First-principles data

We ran DFT-r2SCAN on an O atom (neighbours Zn at 1.87 Å (which has 4 O), Zn at 1.90 Å (3 O), Zn at 1.91 Å (4 O); 2.73 Å from the defect) at an O vacancy (charge +1; the missing O was bonded to 4 Zn; nearest metals Zn at 1.9 Å, Zn at 2.0 Å, Zn at 2.8 Å, Zn at 2.9 Å and Zn at 3.2 Å) in a-In–Ga–Zn–O with cation ratio In:Ga:Zn = 1:3:6 (remark: not checked against measurements; a learned potential made the glass; this form is never the stable one in HSE06) and found that its isotropic ¹⁷O hyperfine constant a_iso is -52.7 MHz, its oxygen-17 principal hyperfine parameter A of smallest magnitude is -39.1 MHz, its principal ¹⁷O hyperfine coupling constant of intermediate magnitude is -39.4 MHz and its largest-magnitude ¹⁷O A-tensor principal component is -79.6 MHz.